compound & symmetry & case & theory & remark & result \\
\hline
tetragonal SiTeV & No. 129 & - & HSE06+D3(BJ) & doubtful: it includes the strain energy of another functional's geometry & ΔE_f -0.41 eV per atom \\
CaLaPt4Sn2 & P-6m2 & neutral La vacancy, 32-atom cell & r2SCAN+SOC & - & average DOS within approximately ±0.4 eV of the Fermi level 0.452 states/eV per atom \\
monoclinic lead(II) zirconate & No. 14 & neutral O_i defect, 40-atom supercell & MS-B86bl & - & computed width of the largest electronic gap close to E_F 1.909 eV; computed highest occupied to lowest unoccupied eigenvalue gap 1.909 eV \\
tetragonal Al4CuLa2Pd3 & No. 115 & Li_Pd defect (4-fold site), 1/12 substitution & HISS & - & average DOS within approximately ±0.4 eV of the Fermi level 0.570 states/eV per atom \\
LiCrSe2 & R-3m & (11-20) surface, 3.7 Å film & PBEsol & - & total magnetic moment per atom 0.75 Bohr magnetons per atom \\
orthorhombic Ga5Rh6Sc & No. 65 & (010) surface, 19.2-Å-thick slab & r2SCAN & - & γ_surf 1.52 J m⁻² \\
tetragonal AuIn4Pd & No. 123 & (101) surface, 3.7-Å-thick slab & HSE06 & - & computed E_g 0.00 eV \\
monoclinic Ag3GaIn2Se6 & No. 5 & neutral Va_Se defect (site 4 of 6), 24-atom supercell, referenced to the pure elements & SevenNet-0 (machine-learned potential) & - & defect formation enthalpy ΔH_f 2.04 eV \\
tetragonal Pd4Pt5 & No. 139 & - & r2SCAN & - & average DOS within approximately ±0.4 eV of the Fermi level 1.573 states/eV per atom; Hill-averaged shear modulus G_H 56.80 GPa; modulus of elasticity (Hill average) 157.6 GPa; elastic stiffness coefficient c11 316.8 GPa; elastic stiffness coefficient c12 177.2 GPa; elastic stiffness coefficient c13 207.4 GPa \\
rhombohedral silicon monophosphide & No. 166 & isolated sheet, 3-layer-thick film & mTASK & - & ionization energy 5.51 eV \\
monoclinic CSi5Sn6 & No. 8 & P_Si defect (site 5 of 5), 1/15 substitution & r2SCAN & - & lattice constant a 15.28 angstrom; length of lattice vector b 4.123 angstrom; cell length c 9.920 angstrom; average distance from the impurity site to the 4 nearest atoms 2.543 angstrom; ΔV/V (per-atom volumes) 0.031 % \\
BaScAsO5 & C2/c & neutral O vacancy (site 2 of 3), 32-atom cell, from the pure elements & HSE06 & - & defect formation enthalpy ΔH_f 2.98 eV \\
stibnite diantimony trisulfide & - & isolated sheet, 1-layer slab & HSE06@PBE & - & CBM depth below vacuum 3.87 eV \\
2H-aluminium nitride & - & Au_Al defect, 1/36 substitution & PBEsol & - & energy of substitution 8.02 eV \\
tetragonal In3SbSe2 & No. 139 & neutral Se_i defect, 30-atom supercell & PBEsol & - & average DOS within approximately ±0.4 eV of the Fermi level 0.340 states/eV per atom \\
Ir3Si & I4/mcm & (101) surface, 10.9 Å film & rVV10 & doubtful: it includes the strain energy of another functional's geometry & γ_surf 2.35 J m⁻² \\
Br2SeSr2 & - & Cl_Br defect in a sheet, 1/14 substitution & HSE06 & - & computed width of the largest electronic gap close to E_F 4.491 eV; computed highest occupied to lowest unoccupied eigenvalue gap 4.491 eV \\
tetragonal NiPt2 & No. 139 & (001) surface, 22.0-Å-thick slab & HSE06 & doubtful: it includes the strain energy of another functional's geometry & γ_surf 1.73 J m⁻² \\
orthorhombic Ba3CaMg & No. 63 & neutral Ca_Ba defect (4-fold site), 30-atom supercell, referenced to the pure elements & r2SCAN & - & defect formation enthalpy ΔH_f 0.01 eV \\
rhombohedral BiKSTe & No. 160 & - & PET-OMAD-S (machine-learned potential) & - & elastic stiffness coefficient c44 19.54 GPa; ν_VRH 0.253; longitudinal wave velocity of the polycrystalline aggregate 3.158 km/s; S-wave velocity of the polycrystalline material 1.815 km/s; elastic Debye temperature θ_D 190.8 K \\
Rb2PbSnF6 & R3 & S substituting for F (next to 1 Sn), 1 in 24 & SevenNet-l3i5+D3(BJ) (machine-learned potential) & - & energy of substitution 3.25 eV \\
tetragonal AuCu3In8 & No. 89 & - & r2SCAN & - & bulk modulus B_0 75 GPa \\
hexagonal Mn3SiTi2 & No. 194 & (10-10) surface, 8.2-Å-thick slab & r2SCAN & doubtful & γ_surf 2.07 J m⁻² \\
CaRuY2 & - & slab cut parallel to the (110) plane, thickness ≈ 10 Å, indices referred to the ordered cell & rev-vdW-DF2 & - & average DOS within approximately ±0.2 eV of the Fermi level 0.969 states/eV per atom \\